r²SCAN gives Zn grain-boundary diffusion in the (11-22)[1-100] symmetric tilt GB of HCP Ru (remark: this method missed its lab check) an energy change on segregation from the lowest-energy site in bulk Ru (negative if energetically favourable) of -0.35 eV.